- CoCu8 [I4/mmm], (110) surface, 10.6 Å film: DFT-r2SCAN surface energy 1.77 J m-2
- CoPt3 [Pm-3m], (111) surface, 11.1 Å film: PET-OMat-S (machine-learned potential) surface energy 1.56 J m-2
- IrV$_{5}$ [Cmmm], (0 1 0) surface, 12.5 Å slab: vdW-DF2 (remark: doubtful: it includes the strain energy of another functional's geometry) surface energy 2.63 J m-2
- La$_{2}$Mg [Cmcm], (0 0 1) surface, 8.6 Å slab: SCAN+rVV10 (remark: doubtful: it includes the strain energy of another functional's geometry) surface energy 0.91 J m-2
- PtSn$_{6}$Sr$_{2}$ [P$\bar{3}$m1], (10$\bar{1}$0) surface, 11.6 Å slab: DFT-PBEsol surface energy 0.50 J m-2
- ScFe4As2 [P42/mnm], (100) surface, 6.9 Å film: DFT-PBEsol surface energy 1.99 J m-2
- Sc$_{3}$Si [Pnma], (1 1 0) surface, 8.2 Å slab: DFT-HSE06 (remark: doubtful: it includes the strain energy of another functional's geometry) surface energy 1.43 J m-2
- NScSnTi [P6$_{3}$mc], (11$\bar{2}$0) surface, 7.9 Å slab: DFT-PBEsol surface energy 1.63 J m-2